Calculated properties

CeY3S6(0 1 0) surface in P2_1/m, no. 11, 3.9-Å-thick slab by HSE → net magnetization 0.10 μB/atom